Simulation summary

Calculations on the potassium interstitial (K_i) in t-Te with r2SCAN+rVV10 yield a nearest-neighbor K-Te distance (charge state +1) of 3.09 Å.